Computed values

wurtzite aluminium nitride, scandium-oxygen pair (Sc_Al–O_N), defect charge 0, electron spin 1/2, point symmetry ~C1; HSE06 hybrid DFT; integrated spin density summed over all Al sites: 0.34 electrons; integrated spin density summed over all N sites: 0.21 electrons; integrated spin density summed over all O sites: 0.07 electrons; integrated spin density summed over all Sc sites: 0.38 electrons